r2SCAN meta-GGA run on Ta₅Co₄P₄ (I4/m) finished: bulk elastic modulus = 248 GPa
HSE06 hybrid DFT run on MgMn3Br8 (R-3m) finished: calculated VBM–CBM gap = 4.29 eV
r2SCAN+U+rVV10 run on Hg3MnS2F6 (P-3m1) finished: electron DOS effective mass = 0.71 m_e, effective density of states for electrons at room temperature = 1.5e+19 per cm³, spacing of the two lowest conduction bands in the spin channel of the CBM = 0.50 eV, energy of the opposite-spin conduction band minimum above the CBM = 0.00 eV, mh* = 3.8 m_e, density-of-states mass md* for holes = 4.2 m_e
r2SCAN meta-GGA run on Rb₄PbO₄ (P1̄) finished: energy separation between the two highest valence bands = 0.00 eV
r2SCAN meta-GGA run on Cu₂InSeS₂ (Cc) finished: formation enthalpy = -0.50 eV/atom
r2SCAN+U run on KNiFeF₆ (P312) finished: electron DOS effective mass = 21 m_e, effective density of states for electrons at room temperature = 2.4e+21 per cm³, spacing of the two lowest conduction bands in the spin channel of the CBM = 0.01 eV, energy of the opposite-spin conduction band minimum above the CBM = 2.02 eV, mh* = 45 m_e, density-of-states mass md* for holes = 29 m_e
r2SCAN+rVV10 shifted to the HSE06 gap run on K₃AsSe₄ (Pnma) finished: real part of the refractive index for E ∥ a at 589 nm = 2.53, refractive index at 589 nm for light polarized along b = 2.50, n (E ∥ c, λ = 589 nm) = 2.27
r2SCAN meta-GGA run on PdIn5S8 (F-43m) finished: electric field gradient Vzz at Pd = 0.00 ×10²¹ V/m²
r2SCAN meta-GGA run on CaZn2Al2 (P4/nmm) finished: Zn 3d electron count per atom (filled states) = 9.9, occupied Zn 3d band center relative to the Fermi level = -7.57 eV, Al 3p electron count per atom (filled states) = 3.1, occupied Al 3p band center relative to the Fermi level = -2.63 eV
r2SCAN meta-GGA run on Ti₂MnPt₉ (P4/mmm) finished: net magnetization = 0.00 μB per atom
r2SCAN+rVV10 run on CuPSe₄ (C2/c) finished: bulk-to-shear modulus ratio = 2.42, longitudinal sound velocity vL = 2.52 km s⁻¹, shear-wave speed cs = 1.30 km s⁻¹, Debye-averaged speed of sound = 1.46 km s⁻¹, TD = 145 K, theoretical minimum κL = 0.32 W/mK
r2SCAN+rVV10 run on Ba₃Zn₂As₄ (C2/m) finished: reflectivity for light of wavelength 450 nm = 40 %, reflectivity for light of wavelength 550 nm = 39 %, reflectivity for light of wavelength 633 nm = 36 %, reflectivity for light of wavelength 650 nm = 36 %